{"formula": "Fm-3m CaF2(111) on R-3m YOF(01-12), fit 2", "xc": "r2SCAN+rVV10", "work of separation [J/m^2]": 1.47, "minimum distance across the interface d_min [angstrom]": 2.32, "interfacial dipole energy [eV]": -0.305}
{"formula": "C49 zirconium disilicide", "experiment": "Young's modulus = 234.8 GPa (ceramic, 293 K, hot pressed, grain size 20-30 um)", "xc": "r2SCAN meta-GGA", "shear modulus [GPa]": 101, "tensile modulus [GPa]": 240}